When HfTaRe2 (space group Fm-3m) (partner: sapphire(0001), face: (1 1 1)) is calculated with a learned potential, on a structure that it relaxed and DFT didn't, the MLIP work of adhesion to sapphire(0001) (MLIP-relaxed, not DFT-relaxed) is 3.05 J/m2.